Simulation summary

PBEsol on HSE06 geometries run on monoclinic HfO2, Nb substituting for Hf paired with Mg substituting for Hf, spin-1/2 center with charge 0 and roughly C1 symmetry (remark: this charge is never the stable one) finished: total spin population on the Hf atoms = -0.03 electrons, total spin population on the Mg atoms = 0.00 electrons, total spin population on the Nb atoms = 0.00 electrons, total spin population on the O atoms = 1.04 electrons